Computed values

| Crystal | Case | Functional | Remark | Result |
|---|---|---|---|---|
| TaN(001)/amorphous Al$_{2}$O$_{3}$/TaN(001) with an excess of 4.8 O atoms nm⁻² | interstitial O (2.0 Å into the amorphous Al2O3 from the electrode's outer plane; nearest its centre are O at 0.0 Å, Ta at 1.8 Å and Al at 1.9 Å) in a stack | PBEsol on r2SCAN geometries | atoms' shifts narrowly missed their lab check; one small model of the interface; the stack has a lower, rebuilt form; includes a wider rearrangement of the stack; atoms move off their sites | change in initial-state Ta 4f binding energy caused by the defect at one atom 1.8 Å from its centre -0.09 eV; change in initial-state Al 2p binding energy caused by the defect at one atom 1.9 Å from its centre -0.70 eV; initial-state O 1s BE shift due to the defect for the atom with the lower of 2 distinct values 2.5 Å from its center -0.66 eV; initial-state O 1s BE shift due to the defect for the atom with the higher of 2 distinct values 2.5 Å from its center -0.31 eV; change in initial-state O 1s binding energy caused by the defect at one atom 2.8 Å from its centre -0.87 eV; change in initial-state N 1s binding energy caused by the defect at one atom 2.9 Å from its centre -0.18 eV |
| TaN(001)/amorphous HfO$_{2}$/TaN(001) with an excess of 4.8 O atoms nm⁻² | H on O's site (1.9 Å into the amorphous HfO2 from the electrode's outer plane; nearest its centre are H at 0.0 Å, Ta at 1.9 Å and Hf at 2.0 Å) in a stack | PBEsol on r2SCAN geometries | atoms' shifts narrowly missed their lab check; one small model of the interface; the stack has a lower, rebuilt form; includes a wider rearrangement of the stack; atoms move off their sites | change in initial-state Ta 4f binding energy caused by the defect at one atom 3.2 Å from its centre -0.17 eV; change in initial-state O 1s binding energy caused by the defect at one atom 3.3 Å from its centre -0.09 eV; change in initial-state Ta 4f binding energy caused by the defect at one atom 3.3 Å from its centre 0.03 eV; change in initial-state N 1s binding energy caused by the defect at one atom 3.4 Å from its centre -0.11 eV |